Computed values

When the arsenic–beryllium complex (As_N–Be_Ga) in wurtzite GaN (net charge -1 e) is calculated with DFT (r2SCAN), the average Bader charge of 3 N atoms 2.2 Å from the defect center is -1.74 e, the average Bader charge of 3 Ga atoms 2.9 Å from the defect center is 1.38 e, the QTAIM charge of a single Ga atom 3.0 Å away from the defect centre is 1.62 e, the average Bader charge of 3 Ga atoms 3.2 Å from the defect center is 1.61 e, the QTAIM charge of a single N atom 3.2 Å away from the defect centre is -1.61 e and the average Bader charge of 2 Ga atoms 3.6 Å from the defect center is 1.61 e.